Simulation summary

a-Si3N4 with an areal density of 4.3 per nm² for NH2 and 4.3 per nm² for NH, reaction N-H* + Ru(EtCp)(dmpd) → N-Ru(EtCp)* + Hdmpd (Ru(EtCp)(dmpd) = (2,4-dimethylpentadienyl)(ethylcyclopentadienyl)ruthenium), 1.16 nm² surface unit cell by optB88-vdW//r2SCAN+rVV10 (remark: not checked against measurements; its edge-sharing tetrahedra may be unusually reactive; one patch of a glass that a learned potential made; the slab has a lower form) -> adsorbed-product state energy with respect to the isolated reactants -0.50 eV, overall reaction energy, separated reactants to separated products 1.37 eV, desorption energy of the gaseous by-product 1.87 eV
bare TiN(100), reaction RuCp2 → C10H9Ru* + H* (by C-H scission, with the H going to the surface's N; RuCp2 = bis(cyclopentadienyl)ruthenium) at a full inhibitor layer of acetic acid (bound by AcOH → C2H3O2* + ½ H2; 5.6 per nm²), 1.78 nm² cell by r2SCAN+rVV10 (remark: not checked against measurements; a product has no bond to the surface, and might desorb) -> adsorbed-product state energy with respect to the isolated reactants 2.47 eV
Langmuir–Hinshelwood reaction between Al(CH3CH(CH2)CH3)2* and IrCl(CO)3* yielding Al(CH3CH(CH2)CH3)2Cl* and Ir(CO)3* on the Al/Ir-terminated IrAl(110) slab by r2SCAN+rVV10//rev-vdW-DF2 (remark: this method puts whole depositions too far uphill; an adsorbate has partly split) -> reaction energy with each species adsorbed separately -0.69 eV
elementary step CHCHCHCCO* + * → CHCHCH* + CCO* on Cu(111) by r2SCAN+rVV10//rev-vdW-DF2 (remark: not checked against measurements) -> reaction energy with each species adsorbed separately 0.06 eV
Al(CH3)Cl2(a) → Al(CH3)Cl(a) + Cl(a) on the Ru(0001) facet by RPBE//rev-vdW-DF2 (remark: this method puts whole depositions too far uphill; a bond is so stretched that an adsorbate may be little more than its pieces) -> reaction energy with each species adsorbed separately -0.28 eV
reaction Ti(N(CH3)2)2* → Ti(CH3NCH2)(N(CH3)2)* + H* on Si-terminated C54-TiSi2(111) by r2SCAN+rVV10//rev-vdW-DF2 (remark: this method puts whole depositions too far uphill) -> reaction energy with each species adsorbed separately 0.31 eV
formation of CHCHCH* and C2* from CHCHCHCC* on the Si-terminated (111) face of CoSi2 precoated with silicon at 16.1 at./nm², 1.12 nm² surface supercell by r2SCAN+rVV10//rev-vdW-DF2 (remark: not checked against measurements; the products may have a lower form, or attract) -> reaction energy with each species adsorbed separately 1.44 eV
surface reaction CHCHCO(ads) + O(ads) → CCHCO(ads) + OH(ads) on Ni(111) by optB88-vdW//rev-vdW-DF2 (remark: not checked against measurements) -> reaction energy with each species adsorbed separately 0.30 eV
Rh(111) surface reaction Rh(acac)3* → Rh(CH3C(O)CHC(CH2)O)(acac)2* + H*, acac: acetylacetonate by r2SCAN+rVV10//rev-vdW-DF2 (remark: this method puts whole depositions too far uphill; the slab's lower magnetic state isn't used) -> reaction energy with each species adsorbed separately -1.55 eV
elementary step CHCHCHCHC* + * → CHCHC* + C2H2* on Mo(321) by r2SCAN+rVV10//rev-vdW-DF2 (remark: not checked against measurements) -> reaction energy with each species adsorbed separately -0.65 eV
CNH2* → NH2* + C* on W(110) by rev-vdW-DF2 (remark: not checked against measurements) -> reaction energy with each species adsorbed separately -0.84 eV
methyl-functionalized amorphous SiO2 (model of SiOCH) with 2.8 Si-CH3/nm² and 1.4 OH/nm², reaction ethanedithiol → C2H5S2* + H* (by S-H scission, opening one of the surface's Si-O bonds; ethanedithiol = 1,2-ethanedithiol), 1.45 nm² surface unit cell by ωB97M-V//r2SCAN+rVV10 (remark: not checked against measurements; one patch of a glass that a learned potential made; the slab may have a lower form) -> adsorbed-product state energy with respect to the isolated reactants -0.39 eV
reaction Ir(acac)(CO)2* + H* → Ir(CO)2* + Hacac* on Si-terminated IrSi(011) (axes b < a < c), Hacac: acetylacetone (enol), acac: acetylacetonate by optB88-vdW//rev-vdW-DF2 (remark: this method puts whole depositions too far uphill) -> reaction energy with each species adsorbed separately -0.82 eV
reaction ring-C6* → chain-C6* on Ni/Si-terminated NiSi(111), chain-C6: a chain of bare carbon atoms, ring-C6: a ring of bare carbon atoms by RPBE//rev-vdW-DF2 (remark: not checked against measurements; the surface itself rearranges) -> reaction energy with each species adsorbed separately 1.12 eV
conversion of the SiIOC(CH3)(CHC(CH3)(O)) adsorbate to acetylacetonate and SiI adspecies at the Ru/Si-terminated (110) surface of the CsCl-type phase of RuSi, acac: acetylacetonate by RPBE//rev-vdW-DF2 (remark: not checked against measurements) -> reaction energy with each species adsorbed separately 0.28 eV
the reaction MoO2Cl2* → MoOCl2* + O* on Si-terminated tetragonal MoSi2(112) by r2SCAN+rVV10//rev-vdW-DF2 (remark: this method puts whole depositions too far uphill) -> reaction energy with each species adsorbed separately -0.68 eV
TiBr4* + AlCl2* -> AlBrCl2* + TiBr3* on Al-terminated Al3Ti (110) by optB88-vdW//rev-vdW-DF2 (remark: this method puts whole depositions too far uphill; the program warned about an electronic state) -> reaction energy with each species adsorbed separately 0.03 eV
cyclo[CH(SiI)CHCHCHCH](a) → Cp(a) + SiI(a) step on a TaSi2(10-12) slab with Si termination by RPBE//rev-vdW-DF2 (remark: not checked against measurements) -> reaction energy with each species adsorbed separately -0.28 eV
H2O* + Cl* → HCl* + OH* step on the (111) surface of Al3Sc with mixed Al/Sc termination by RPBE//rev-vdW-DF2 (remark: not checked against measurements) -> reaction energy with each species adsorbed separately 0.70 eV
the reaction H2O* → OH* + H* on Al-terminated Al3Ta(110) by rev-vdW-DF2 (remark: not checked against measurements) -> reaction energy with each species adsorbed separately -0.85 eV
the reaction Al(iPr-amd)I2* → Al(iPr-amd)I* + I* on Al/Co-terminated CoAl(110), iPr-amd: N,N'-diisopropylacetamidinate by RPBE//rev-vdW-DF2 (remark: this method puts whole depositions too far uphill; an adsorbate has partly split; a bond is so stretched that an adsorbate may be little more than its pieces) -> reaction energy with each species adsorbed separately -0.50 eV
the reaction SiCl3CH3* → SiCl2CH3* + Cl* on Si-terminated Mo3Si(110) by optB88-vdW//rev-vdW-DF2 (remark: not checked against measurements) -> reaction energy with each species adsorbed separately -0.82 eV
otherwise H-saturated Si(001)(2×1), reaction Si2H5* + H* → SiH2* + SiH4(g) (elimination from an adsorbed fragment; the group's SiH3 leaves with the other site's H, and its Si atom bonds to that site) at the two atoms of one dimer (Si-Si2H5 and Si-H), surface cell area 2.36 nm² by HSE06-D3(BJ)//r2SCAN+rVV10 with a ωB97M-V cluster correction (remark: not checked against measurements) -> reaction energy ΔE_r to the isolated products 1.45 eV, ΔE_r to the adsorbed product state, prior to desorption 1.13 eV, desorption energy of the gaseous product 0.31 eV
Pt(111) with 8.4×10¹⁴ O/cm² on its terrace, etch step *PtO + *O → PtO2(g) (the Pt is an adatom, and takes O from the terrace), surface unit cell of 1.07 nm² by RPBE//r2SCAN+rVV10 (remark: not checked against measurements) -> overall reaction energy to the desorbed products -1.14 eV, reaction energy with the products still adsorbed -1.57 eV, product desorption energy 0.42 eV